H3PO4 attack on an AlCl2(H2O)-AsH2 cluster representing AlAs with Al–As bond rupture in aqueous medium, 3 extra explicit H2O, [etchant] = 1 M, incoming ligand coordinates to the metal first / ωB97M-V/SMD//B3LYP-D4 (remark: this method missed its lab check; includes the metal's uptake of water; the metal may hold too few waters) / Gibbs free energy change from the separated reactants to the product complex at 25 °C: -115.1 kJ/mol
added Ti atom in a-LaAlO$_{3}$, charge +3, Fermi level at mid-gap, mean over cells' lowest sites / r²SCAN+rVV10 on r²SCAN geometries (remark: not checked against measurements; a learned potential made the glass) / E$_{sol}$ (ref. bulk Ti): -3.26 eV / solution energy referenced to the isolated Ti atom: -8.13 eV
La at the Cu(111)/β-Si$_{3}$N$_{4}$(0001) coincidence interface, one solute atom per 0.50 nm², matched at 9:1 surface cells, rotated by 0°, Si3N4 strained by -0.3% and -0.3% / RPBE (remark: the same calculation in r2SCAN missed its lab check; an idealized interface, with no sites tried inside the Si3N4; the conductor would break within itself first; the fracture surfaces are metastable) / change in Griffith work of interfacial separation per solute atom (Rice-Wang, negative if embrittling), solute on the copper fracture surface: -0.14 eV
W in Pm$\bar{3}$n, $\mathrm{Mn_{i}}$ / r²SCAN (remark: not checked against measurements) / dissolution energy of Mn, referenced to bulk Mn: 5.34 eV
LaAlO$_{3}$ in the amorphous state, reaction Al-O + HCl → Al-Cl + H-O of one molecule with one Al-O bond, at one 1.74 Å bond picked for a low transition state, with the attacked Al bonded to 4 O, and the leaving O to 2 Al and 1 La at angles of 114° and 139° to the bond / PBE0-D3(BJ) on r²SCAN+rVV10 geometries (remark: a learned potential made the glass) / theoretical zone-centre energy gap of the cell prior to the molecule's arrival: 6.04 eV
amorphous indium-zinc oxide (1:2 In:Zn), O atom (neighbours Zn at 1.99 Å (which has 4 O), Zn at 2.02 Å (3 O), In at 2.08 Å (4 O), Zn at 2.20 Å (4 O); 2.52 Å from the defect) at an O vacancy holding one H (charge +1; as H on metal; the missing O was bonded to 1 In and 3 Zn; nearest metals Zn at 1.7 Å, In at 1.9 Å, Zn at 2.2 Å, Zn at 2.7 Å and In at 3.3 Å) / r²SCAN (remark: such values missed their lab check; a learned potential made the glass) / ¹⁷O quadrupolar coupling constant C_Q: -2.09 MHz / quadrupole asymmetry parameter η: 0.68
EtOH adsorbed on bare tetragonal SrTiO3(001), TiO2-ended, coverage 0.83 per nm², intact / r²SCAN+rVV10 (remark: the real surface's reconstruction is left out) / adsorption energy E$_{ads}$ (negative = exothermic): -1.23 eV
amorphous In-Ga-Zn oxide (In:Ga:Zn = 1:3:2), O atom (bonded to 2 Ga and 1 Zn; 3.99 Å from the defect) at an O vacancy with one H 3.6 Å away (charge -1; as H on metal; the missing O was bonded to 1 Ga and 3 Zn; the metals nearest to the vacant site are Zn at 1.2 Å, Ga at 1.6 Å, Zn at 2.4 Å, Ga at 3.0 Å and Ga at 3.5 Å) / r²SCAN (remark: not checked against measurements; a learned potential made the glass; metals trap two of the electrons, and in HSE06 such forms are almost never as stable as charge +1; without the cell's charged background, about 0.2 eV higher per unit of positive charge; with the core hole its sign may differ) / initial-state contribution to the O 1s binding energy shift from the average over O atoms in the defect-free film: -0.17 eV / initial-state ΔBE(O 1s) vs. the same atom without the defect: -0.03 eV
surface reaction CH$_{2}$NC(CH$_{3}$)NCH_ads → CHNC(CH$_{3}$)NCH_ads + H_ads on RuAl(110), Al/Ru termination / rev-vdW-DF2 (remark: this method missed its lab check) / activation barrier relative to the adsorbed reactant: 0.22 eV
interstitial O defect in the near-interface region of a SiO$_{2}$/4H-SiC(1$\bar{1}$00) stack, 0.0 Å into the 4H-SiC from interface 2, bonded to 1 C + 1 Si at charge +1, bonded to 2 Si at charge -2, Fermi level at the VBM of 4H-SiC, against O2 molecules / HISS (remark: one site in one model; its rebonding leaves an atom further out short of a bond; its depth differs with its charge; not checked against measurements) / defect formation energy in charge state -1: 2.65 eV
Zn2SnO4 (P4122) with W on 12.5% of the Zn sites (3.1×10²¹ cm⁻³), periodic array of neutral dopants, site beside 6 O, at the undoped r2SCAN lattice, site symmetry 2, no spin-orbit coupling / TASK on r²SCAN geometries (remark: not checked against measurements) / ΔE$_{C}$ on doping (host-core aligned): -0.171 eV / Bloch character retained by the conduction band edge: 64 % / W share of the CB edge: 17 % / CBM spin splitting (minority − majority): 0.103 eV
H/Ge(001)-(2×1), H-covered everywhere but the reaction site, reaction AlCl3(g) → AlCl2* + Cl* (dissociative adsorption) at the two atoms of one dimer (bare Ge and bare Ge), 2.56 nm² cell / r²SCAN+rVV10 / change in zero-point energy on adsorption, before reaction: 0.03 eV / zero-point energy correction to the reaction energy from the separated reactants to the product: 0.02 eV
rutile GeO2 in P42/mnm, Al on Ge's site next to Al on Ge's site, in its lowest form at each charge / HSEsol (remark: not checked against measurements) / relaxation volume in charge state -1 with the Fermi level at the valence band maximum: 0.0 Å3 / V$_{rel}$ (q = -1, E$_{F}$ = CBM): -8.3 Å3
dissociation step N$_{2}$H$_{4}$(ad) → 2 NH$_{2}$(ad) on Ru(10$\bar{1}$5) initially covered with 1.8 × 10¹⁴ acac per cm², 1.69 nm² cell, acac: acetylacetonate / rev-vdW-DF2 (remark: this method missed its lab check on clean surfaces' barriers; the clean surface's cell may differ in width) / TS energy shift, covered minus clean surface, gas-referenced: -0.39 eV
O-vacancy defect near the interface of an amorphous La$_{2}$O$_{3}$ film on amorphous HfO$_{2}$, 1.2 Å into the amorphous HfO2 from interface 2, at a site bonded to 3 Hf + 1 La / r²SCAN (remark: one site in one model; a lower structure may be missing; the same calculation in HSE06 missed its lab check) / effective correlation energy U (negative for negative-U behavior), charge state +1: -0.16 eV
beta-Si3N4 in P63/m, B on Si's site next to a vacancy of N, on the N site with 3 Si neighbours at a mean 1.73 Å, net spin 0 μB at charge +2 and 1 μB at charge +1 / HISS + one-dimensional multiphonon theory with HSE06 coupling (remark: one charge is never the lowest (negative U); from an extrapolated curve; other routes probably dominate; such values missed their lab check badly, and real capture can be far faster) / σ$_{n}$(T = 300 K) for direct multiphonon capture of an electron at a defect of charge +2: 2.7e-21 cm²
monoclinic ZrO$_{2}$, ($\mathrm{Ti_{Zr}}$ + $\mathrm{Hf_{Zr}}$) complex, charge -2, spin 1, about C1 symmetry / PBEsol on HSE06 geometries / sum of Hf atomic spin populations: 0.02 electrons / sum of O atomic spin populations: 0.33 electrons / sum of Ti atomic spin populations: 1.30 electrons / sum of Zr atomic spin populations: 0.35 electrons
clean monoclinic HfO$_{2}$(001) slab, F atom (bonded to Xe, and to Hf of the surface) of intact adsorbed XeF2, coverage 0.95 per nm² / r²SCAN ΔSCF on r²SCAN+rVV10 geometries (remark: not checked against measurements; the surface is metastable, as it has a lower form; at best metastable, as a reacted form is lower; less sure, as electrons probably drifted into a level that the hole pulls down) / F 1s XPS chemical shift referenced to the F atom bonded to Xe in the free XeF$_{2}$ molecule: -0.24 eV / final-state component ΔE$_{final}$ of the F 1s shift from F bonded to Xe in XeF$_{2}$ gas: -1.68 eV
Hf1 O4 Zr1 in Cmmm, $\mathrm{Cd_{Hf}}$, in the growth that favours it most, with chemical potentials relative to the elements of -1.42 eV for Cd and -9.21 eV for Hf / r²SCAN with HSE06 band edges + a polaron self-interaction correction (remark: the host itself is unstable; the chemical potentials are unsure; not checked against measurements) / energy of formation for net charge -1 with the electron chemical potential at the VBM: 4.42 eV
polar orthorhombic (Pca21) Hf0.25Zr0.75O2 with Si on 3.12% of the cation sites, stress-free, one quasi-random Zr24Hf7SiO64 cell, lowest unconstrained path found for polarization reversal in 32 formula units / HSE06 on r²SCAN+rVV10 geometries / theoretical bandgap (at the transition state): 5.7 eV
ScF3(100) at its fivefold site, ligand transfer F* + Zn(CH3)2 → CH3* + ZnF(CH3), which hands CH3 to a top Sc atom (originally bonded to 5 F), 1.62 nm² cell / HSE06-D3(BJ)//r²SCAN+rVV10 (remark: r2SCAN+rVV10 missed its lab check on barriers; no saddle was found; the product has a lower form) / reaction barrier with respect to the adsorbed reactant: 3.18 eV / effective activation energy E$_{a}$,eff (largest uphill climb from any state to a later one, desorption included): 3.18 eV
amorphous In-Ga-Zn-O (In:Ga:Zn = 1:3:6), O atom (neighbours Zn at 2.03 Å (which has 4 O), Zn at 2.03 Å (4 O), In at 2.16 Å (6 O), In at 2.16 Å (5 O)), defect-free, quenched sample 6, 1 eV broadening, energy scale calibrated to ZnO's measured peak / r²SCAN with half a core hole (remark: such values missed their lab check; a learned potential made the glass) / O K-edge absorption threshold (taken at a cross-section of 0.25 Mb): 531.75 eV / center of gravity of the O K-edge absorption from 528 to 548 eV: 538.31 eV / E$_{peak}$ (O K-edge XAS, peak 1 of 3): 533.8 eV / position of the 2nd of 3 oxygen K-edge absorption peaks: 537.5 eV / photon energy at the 3rd of 3 O K-edge absorption maxima: 546.8 eV
SiCl$_{2}$F(ads) → SiCl$_{2}$(ads) + F(ads) on clean Si-terminated ZrSi$_{2}$(021), axes c < a < b / rev-vdW-DF2 (remark: not checked against measurements) / reaction energy with each species adsorbed separately: -0.11 eV
α-quartz SiO$_{2}$(0001) (9.7 geminal silanols nm⁻²), band of the bend of OH bonded to Si (the higher in wavenumber of 2 such; 3 modes per cell) at the reacting site after the step O-H* + HfCl4 → O-HfCl3* + HCl, 1.4 nm² cell / rev-vdW-DF2 (remark: not checked against measurements; the product may have lower forms) / I$_{IR}$ per cell (E ⊥ surface): 1.5 km/mol
RuO2 in P42/mnm, C trapped at a vacancy of O, C next to 3 Ru, including the vacancy's formation, C taken from diamond, removed O referred to the pure element / r²SCAN+rVV10 on rescaled r²SCAN geometries (remark: not checked against measurements; run without spin, though r2SCAN would give the crystal moments) / E$_{sol}$ (no ZPE): 4.05 eV
3C-SiC in F$\bar{4}$3m, $\mathrm{Mn_{Si}}$, 3C polytype, charge 0, spin 3/2, about Cs symmetry, nucleus: C with 3 Si at 1.85 to 1.89 Å and 1 Mn at 1.97 Å, 1.97 Å from the atom with the most spin / PBEsol on HSE06 geometries / isotropic ¹³C hyperfine coupling constant: -9.75 MHz / b(¹³C) (where A∥ = a + 2b): -1.15 MHz / Voronoi spin population of the atom: -0.008 electrons
Al1 N1, $\mathrm{K_{Al}}$, charge +1, spin 3/2, about C3v symmetry, nucleus: Al with 4 N at 1.88 to 1.90 Å, 3.25 Å from the atom with the most spin, mean of 3 alike / DD-PBE0 on HSE06 geometries (remark: a state with opposed spins is lower; the ground state is unsure; the isotropic part lacks core polarization) / a$_{iso}$(²⁷Al): 0.43 MHz / ²⁷Al dipolar hyperfine coupling b (A$_{∥}$ = a$_{iso}$ + 2b): 0.27 MHz
N-vacancy defect near the interface of an amorphous Al$_{2}$O$_{3}$ film on amorphous Si$_{3}$N$_{4}$, 5.2 Å into the amorphous Si3N4 from interface 2, at a site bonded to 3 Si / HSE (remark: one site in one model; not converged with the cell's size; this method missed its lab check) / thermodynamic transition level ε(-1/-3) relative to the valence band maximum of amorphous Si$_{3}$N$_{4}$: 2.71 eV / (-1/-3) charge transition level below the CBM of amorphous Si$_{3}$N$_{4}$: 1.74 eV / thermodynamic transition level ε(-1/-3) relative to the valence band maximum of amorphous Al$_{2}$O$_{3}$: 4.83 eV / (-1/-3) charge transition level below the CBM of amorphous Al$_{2}$O$_{3}$: 0.61 eV
alpha-Al2O3 in R-3c, vanadium (V, which isn't a vacancy) on Al's site, charge 0, spin 1, about C3 symmetry, nucleus: O with 4 Al at 1.85 to 1.97 Å, 3.89 Å from the atom with the most spin, mean of 3 alike / r²SCAN on HSE06 geometries (remark: in a test radical the isotropic part was over 25% off the all-electron value) / isotropic ¹⁷O HFCC: -0.47 MHz / axial component of the ¹⁷O hyperfine tensor, (A∥ − A$_{iso}$)/2: -0.21 MHz
the reaction Ti(N(CH3)2)2Cl* → Ti(N(CH3)2)Cl* + N(CH3)2* on Si/Ti-terminated C54-TiSi2(131) (axes a < b < c) / harmonic transition-state theory on rev-vdW-DF2 (remark: this method missed its lab check on barriers) / base-10 logarithm of the forward reaction rate constant in s⁻¹ at 200 °C: 2.0 / base-10 logarithm of the forward reaction rate constant in s⁻¹ at 300 °C: 4.0 / base-10 logarithm of the forward reaction rate constant in s⁻¹ at 400 °C: 5.4 / lg(k$_{rev}$/s⁻¹) at 300 °C, site-normalised, unit coverages: 2.7
first transition state in the aqueous cleavage of the Si-O bond of SiF-O at a corner of the cube Si8O12, whose other corners bear H (a cluster model of SiO2) by HF2⁻, 3 further explicit waters, etchant at 1 mol/L, associative path; at this point: Si-F forms / ωB97M-V/SMD//B3LYP-D4 / Wiberg index of the scissile Si–O bond to the leaving group: 0.70 / IAO partial charge of the central Si: 1.97 e / q$_{IAO}$(leaving O): -1.00 e / forming-bond Si–F Wiberg index: 0.24
Si2N2O in Cmc21, N on O's site, net spin 1 μB at charge 0 and 0 μB at charge -1 / r²SCAN (remark: from an extrapolated curve; such barriers missed their lab check, and real ones can be far lower) / classical barrier for hole capture at charge state -1 (configuration-coordinate diagram): 0.13 eV